Compound; Symmetry; Case; Theory; Remark; Phonon frequency at 50% thermal conductivity accumulation [THz]; Phonon MFP Λ at κ_cum/κ_L = 50% [nm]
α-Al2O3; R-3c; S on O's site, charge +4, S relaxed off the site, like an interstitial beside a vacancy, no free-carrier scattering, 1e20 defects/cm³, 300 K, relaxation-time approximation; PBEsol (partly with r2SCAN force constants) + T-matrix and Boltzmann transport; "the same calculation in r2SCAN missed its lab check on dopants that give free carriers; the defect's scattering is probably a little low"; 3.7; 46